Simulation summary

When HgTl2Br4 in Pbam is calculated with r²SCAN+rVV10, the frequency of the lowest Γ-point optical mode is 17 cm⁻¹, the highest phonon frequency at Γ with the non-analytical term correction is 179 cm⁻¹ and the average polar-mode frequency ⟨ω⟩ is 34 cm⁻¹.
When SiO2 in C2/m is calculated with r²SCAN+rVV10, the frequency of the lowest Γ-point optical mode is 14 cm⁻¹ and the highest phonon frequency at Γ with the non-analytical term correction is 1281 cm⁻¹.